| Formula | Space group | Case | Functional | Remark | Result |
|---|---|---|---|---|---|
| gaseous SiBrI2 | - | name: bromodiiodosilyl radical | binary-encounter-Bethe (BEB) theory on G0W0 levels//ωB97X-D3(BJ) | not checked against measurements | total ionisation cross section σ_ion for 70 eV electrons 18.4 Å²; total ionisation cross section σ_ion for 100 eV electrons 16.7 Å²; total ionisation cross section σ_ion for 200 eV electrons 12.0 Å²; total ionisation cross section σ_ion for 500 eV electrons 6.56 Å²; total ionisation cross section σ_ion for 1000 eV electrons 3.85 Å² |
| Hf₀.₅Zr₀.₅O₂ + 6.25 at.% Er (cation basis), orthorhombic Pbca, antipolar, with 1.56% of O sites empty to balance the dopant charge | - | film constrained in plane to the (111) net of the polar phase, biaxially strained by +2%, own lowest-energy orientation, alloy modeled by one Hf₁₅Zr₁₅Er₂O₆₃ SQS | r²SCAN | not checked against measurements | relative energy (polar Pca2_1 film = 0) -4.9 meV per formula unit |
| hexagonal Ti | P6₃/mmc, hexagonal | unsupported (0001) film with a thickness of 3.01 nm, made, 13-layer slab at 300 K, current in the [11̄00] direction | r²SCAN | not checked against measurements; magnetic here, unlike the bulk, perhaps spuriously; functionals differ widely on its moments | ballistic-limit G/W 22.0 G₀/nm; Sharvin conductance per unit area 0.566 ×10¹⁵ S/m²; ballistic conductance per unit area normalised by its bulk value 0.952; relative conductivity σ/σ_bulk (constant-τ approximation, same τ for both) 0.874; majority-spin fraction of the ballistic conductance 54 % |
| a-InGaO (In:Ga = 2:1) | - | In atom (bonded to 6 O; to 5 O without the defect; 3.72 Å from the defect) at an O vacancy with one H 4.4 Å away (charge +1; as H on metal; the missing O was bonded to 1 In and 2 Ga; the metals nearest to the vacant site are Ga at 2.1 Å, Ga at 2.5 Å, In at 2.7 Å, In at 3.1 Å and Ga at 3.2 Å) | r²SCAN | not checked against measurements; a learned potential made the glass; without the cell's charged background, about 0.2 eV higher per unit of positive charge; with the core hole its sign may differ | In 1s binding energy shift in the initial-state approximation, relative to the In mean in the pristine film -0.07 eV; ΔE_B(In 1s, initial state) with respect to the same site in the defect-free cell -0.06 eV |
| the reaction Ni(CH2CHCH2)2* → Ni(CH2CHCH2)* + CH2CHCH2* on Al/Ni-terminated NiAl(110) precovered with 2.1 CH2CHCH2 per nm² | - | 0.94 nm² cell | r2SCAN+rVV10//rev-vdW-DF2 | the same calculation in rev-vdW-DF2 missed its lab check on clean surfaces' barriers | activation energy from the adsorbed reactant 0.31 eV; E_TS relative to the gas-phase reactant -0.58 eV; transition-state energy relative to that on the clean surface, both referenced to the gas phase 0.30 eV |
| subsurface interstitial H under the TiN(100) surface | - | the most weakly bound atom of an adsorbed layer of 9.8 H atoms/nm² (7 per cell), with the others left on the surface, most stable site 2.15 to 4.3 Å deep | RPBE on rescaled rev-vdW-DF2 geometries | the same calculation in rev-vdW-DF2 missed its lab check on pure metals; reference state: metastable, as a structure with two adatoms bonded lies lower | ΔE relative to on-surface H 1.85 eV |
| inward hopping of H at the Rh (100) facet | - | deeper penetration, 0–2.15 Å → 2.15–4.3 Å, of the weakest-bound H from a 10.4 nm⁻² layer (6 per cell), most stable site to most stable site, other adatoms kept on the surface, no tunneling correction | BEEF-vdW + harmonic transition-state theory on rescaled rev-vdW-DF2 geometries and vibrations | not checked against measurements; the saddle leads to a state with another adatom moved | log₁₀ k (T = 200 °C, k in s⁻¹) 8.5; log₁₀ k (T = 300 °C, k in s⁻¹) 9.3; log₁₀ k (T = 400 °C, k in s⁻¹) 9.8 |
| rutile (TiO₂) | - | Ag_Ti center, charge 0, spin 1/2, about D2h symmetry | HSE | this charge is never the stable one | total silver spin population 0.40 electrons; total oxygen spin population 0.53 electrons; total titanium spin population 0.08 electrons |
| tetragonal SrTiO₃(001) (clean, SrO-terminated) | - | etch step CF4(g) → CF3 (on 1 O and 1 Sr) + F (on 4 Sr and 1 Ti), with the surface's Ti-O, Sr-O and Sr-O parted (CF4 breaking its C-F bond), simulation cell with a 1.21 nm² cross-section parallel to the surface | r2SCAN+rVV10 | - | Bader charge on the reacting Sr atom in the transition state 1.63 e; Bader charge on the reacting O atom in the transition state -1.24 e; Bader charge on the reacting C atom in the transition state 2.14 e; Bader charge on the reacting F atom in the transition state -0.64 e |
| substitutional Sc at a site 3.1 Å below the W(100) surface | - | - | r2SCAN+rVV10 on rescaled rev-vdW-DF2 geometries | the same calculation in rev-vdW-DF2 missed its lab check on pure metals | Sc_W defect formation energy with chemical potentials from solid Sc and solid W 0.27 eV; energy change on moving the impurity to this site from an equivalent site 4.6 Å below the surface -0.54 eV |
| reconstructed amorphous Al₂O₃ with OH, then OH replaced by Cl at 5.4 per nm² | - | recoil ejection of AlCl from the surface, kick along the outward normal to the group fragment of 1 Al and 1 Cl as a whole with ligands that it shared with its neighbours, which has 3 Al-O and 1 Cl-Al bonds to the surface and whose Al lies 3.80 Å below the highest atom, 1.11 nm² cell at 0 K | r²SCAN | a learned potential made the glass | mean partial charge from Bader analysis on the oxygen attached to it before momentum transfer -1.66 e |
| substitutional Mg on the Ta site 0.9 Å below the N-terminated ε-TaN(101̄1) surface | - | - | r2SCAN+rVV10 on rescaled rev-vdW-DF2 geometries | the same calculation in rev-vdW-DF2 missed its lab check on pure metals | Mg_Ta defect formation energy with chemical potentials from solid Mg and solid Ta 0.87 eV; energy change on moving the impurity to this site from an equivalent site 3.3 Å below the surface -1.17 eV |